Calculated properties

[DFT-r2SCAN] WTi2C2Si in P63/mmc, As substituting for Si, 1 in 8: substitution energy E_sub = -0.33 eV
[DFT-HSE06] La4Ge2As in #122, Bi atom occupying an As lattice site (Bi_As), 1 out of 4: substitution energy E_sub = 1.05 eV
[HISS] cubic CaSiO3 perovskite in #221: aggregate compressional wave velocity V_P = 10.77 km/s, speed of sound (shear waves, polycrystal) = 6.464 km/s, Θ_D (elastic) = 1025 K [experiment: CaSiO3 (wollastonite, P-1): longitudinal speed of sound = 7.48 km/s, transverse speed of sound = 4.26 km/s, Debye temperature = 594 K (from elastic constants)]
[DFT-r2SCAN] Mg2SeTe in #122: ΔH_f = -1.25 eV atom⁻¹
[MN15-L] beta′-Mg9Si5, As atom occupying a Si lattice site (As_Si) (site 1 of 3), 1 out of 10: density of states within about 0.4 eV of the Fermi energy = 0.222 states/eV per atom
[DFT-PBEsol] RhSbO4 in #109, neutral H in an interstitial position (H_i), periodic cell with 24 atoms: density of states within about 0.4 eV of the Fermi energy = 0.232 states/eV per atom
[vdW-DF-cx] ScZrN2 in P4/mmm, Sb substituting for Sc, 1 in 8 (remark: doubtful: it includes the strain energy of another functional's geometry): substitution energy E_sub = 7.08 eV
[SCAN] TlCdSbCl6 in #149, (11-20) facet, 3.4 Å thick (remark: doubtful: it includes the strain energy of another functional's geometry): surface energy = 0.20 J/m^2
[r2SCANh] Ca2SnO4 in #55, Mn atom occupying a Ca lattice site (Mn_Ca), 1 out of 8: calculated largest gap near E_F = 2.996 eV, calculated gap between the highest occupied and lowest unoccupied levels = 2.996 eV, total magnetization of the cell = 5 μB, highest spin moment of any atom = 4.479 μB [experiment: undoped Ca2SnO4 (Pbam): band gap = 5.05 eV]
[DFT-HSE06] In2TeMoO8 in Cmmm (remark: doubtful: the cell's symmetry or starting geometry may have kept it from a lower structure): calculated E_g^dir = 0.958 eV
[AM05] RhPtCu4 in #123: density of states within about 0.2 eV of the Fermi energy = 0.772 states/eV per atom
[DFT-HSE06] Nb2AsP in #1: calculated gap between the highest occupied and lowest unoccupied levels = 0.039 eV
[DFT-r2SCAN] Mg2Pd8Zn in Cmmm, In substituting for Mg, 1 in 6: unit cell dimension a = 5.641 Å, lattice constant b = 5.640 Å, length of lattice vector c = 10.80 Å, average bond length at the dopant site (12 nearest neighbors) = 2.808 Å, relative change in volume per atom = 0.634 %
[DFT-HSE06] CuCNS in P63mc, Ge substituting for S, 1 in 8 (remark: doubtful): total magnetization of the cell = 0.500 μB, highest spin moment of any atom = 0.137 μB
[DFT-PBEsol] WMoCuAl9 in #149, Sn atom occupying an Al lattice site (Sn_Al) (site 4 of 4), 1 out of 27: substitution energy E_sub = 0.71 eV
[DFT-r2SCAN] LaPt4CuGa2 in #166, (11-20) facet, 10.6 Å thick: WF = 4.45 eV